{"formula": "PdSi", "sg": "Pnma", "case": "antisite disorder, long-range order parameter 0.75, where 1 is ordered and 0 random", "xc": "DFT-PBEsol", "remark": "a cell changed shape, which a film might not allow", "minimum Pd–Pd nearest-neighbor distance [angstrom]": 2.59, "d_min(Pd–Si) [angstrom]": 2.27, "minimum Si–Si nearest-neighbor distance [angstrom]": 2.30}